Calculations on a recoiling S atom in MoS2 (2H polytype, bonded to 3 Mo, 150-atom cell at 0 K, at r2SCAN+rVV10's lattice, kicked along [0.7 0.3 -1 0.48], 31° from pointing at a bonded neighbour, on a line that passes 0.8 Å from the S atom 4.4 Å ahead) with r2SCAN molecular dynamics (remark: not checked against measurements) yield a displacement threshold energy Ed for creating a stable defect of any kind of 49.1 eV and a threshold displacement energy for Frenkel pair formation (not necessarily involving the struck atom) of 49.1 eV. With r2SCAN molecular dynamics, we obtain for the arsenic recoil atom in AlAs [No. 216] (144-atom cell, T = 0 K, struck atom bound to 4 Al atoms, initial momentum tilted about 3° from [110] and 33° from the direction of a bonding partner, As atom 4.0 Å forward along the recoil axis at a lateral offset of 0.2 Å) (remark: not checked against measurements) a displacement threshold energy Ed for creating a stable defect of any kind of 31.1 eV and a threshold displacement energy for Frenkel pair formation (not necessarily involving the struck atom) of 31.1 eV. Calculations on the antimony recoil atom in GaSb [No. 216] (T = 0 K, N = 144 atoms, CN = 4 (Ga), PKA direction [-0.08 -1 -0.75], 33° off the PKA→Ga bond vector, impact parameter b = 0.7 Å to Sb 4.3 Å ahead) with r2SCAN molecular dynamics (remark: not checked against measurements) yield a displacement threshold energy Ed for creating a stable defect of any kind of 16.4 eV and a threshold displacement energy for Frenkel pair formation (not necessarily involving the struck atom) of 16.4 eV. With r2SCAN molecular dynamics, we obtain for the arsenic recoil atom in InGaAs2 (CuAu-ordered ZB, first shell 2 Ga and 2 In, 144 atoms per supercell, 0 K, recoil direction [-1 0.89 0.53], 12° off the closest bond, b = 0.5 Å from the Ga atom 2.4 Å downstream) (remark: not checked against measurements) a displacement threshold energy Ed for creating a stable defect of any kind of 10.4 eV and a threshold displacement energy for Frenkel pair formation (not necessarily involving the struck atom) of 10.4 eV. With r2SCAN molecular dynamics, we obtain for the oxygen recoil atom in InGaZnO4 (layered Ga/Zn-ordered structure (b < a < c), PKA bonded to 3 In and 1 Zn, 182-atom supercell at 0 K, recoil about 3° off [100], 60° from aiming at a bonded neighbour, passing 0.9 Å from the In atom 3.9 Å ahead) (remark: this method missed its lab check in oxides; may depend on the k-points and the cell's size) a displacement threshold energy Ed for creating a stable defect of any kind of 13.7 eV and a threshold displacement energy for Frenkel pair formation (not necessarily involving the struck atom) of 13.7 eV. With r2SCAN molecular dynamics, we obtain for the hafnium recoil atom in HfO2 (monoclinic baddeleyite, a < b < c, β = 99°, 7-fold coordinated by O, 192-atom cell at 0 K, recoil about 3° off [010] and 38° from the nearest bond direction, path passing 1.3 Å from the O atom 1.6 Å ahead) (remark: this method missed its lab check in oxides) a displacement threshold energy Ed for creating a stable defect of any kind of 41.0 eV.